DFT results

Task: estimate the PET-OMat-S (machine-learned potential) result for AlN₄Sc₃ (P-43m).
Answer: energy of mixing from AlN and ScN in the F-43m structure 70.04 meV/atom